At the PBEsol on HSE06 geometries level, Be on Al's site next to Zn on Al's site in wurtzite AlN (P63mc) (charge +1, spin 3/2, about Cs symmetry, nucleus: Al with 4 N at 1.87 to 1.89 Å, 1.89 Å from the atom with the most spin) (remark: a lower, rearranged state exists; a state with opposed spins is lower; the ground state is unsure; not a gapped ground state in this method; the isotropic part lacks core polarization) shows an isotropic ²⁷Al HFCC of -6.17 MHz and an axial part b of the aluminum-27 hyperfine interaction (A∥ = A_iso + 2b) of 0.24 MHz.